DFT results

Crystal  Symmetry  Case  Theory  Remark  Result
IrPd2NiGe2  P21/m  -  GGA-PBE  -  lattice constant a 6.402 Å; lattice constant b 3.766 Å; lattice constant c 7.436 Å
NbSiC2  R3m  (11-20) face, 6.4 Å film  GGA-PBE  doubtful: the gap is so narrow that the bands may be crossed or inverted  theoretical band gap 0.06 eV